Simulation summary

## Pd2NiSi4 in C2/m
DFT (PBEsol) results
remark: doubtful: it relaxed to a cell whose proportions differ from the given one's by over 8%
DOS within ~0.2 eV of EF: 0.333 states/eV per atom
G_VRH: 44.47 GPa
Hill-averaged Young's modulus: 122.0 GPa
elastic stiffness constant C11: 199.1 GPa
elastic stiffness constant C12: 140.8 GPa
elastic stiffness constant C13: 115.3 GPa

## Co3Ga2In2 in R-3m, under biaxial strain of +1.5% in the (10-10) plane
r2SCAN meta-GGA results
DOS within ~0.2 eV of EF: 0.861 states/eV per atom
ΔE vs. the undeformed cell: 4.614 meV atom⁻¹
half-trace of the in-plane stress tensor (compression negative): 3.469 GPa

## NiAu3In in I4mm, under 5 GPa pressure
vdW-DF3-opt1 results
DOS within ~0.2 eV of EF: 0.510 states/eV per atom

## Li2HPS4 in P1, under uniaxial strain of -3% in the [100] direction
HSE06 hybrid DFT results
remark: doubtful: two programs disagree under PBEsol
lattice parameter a: 5.224 Å
b-axis length: 5.540 Å
shortest bond length from H to its first coordination sphere: 1.350 Å
d_max from H to its first coordination shell: 1.350 Å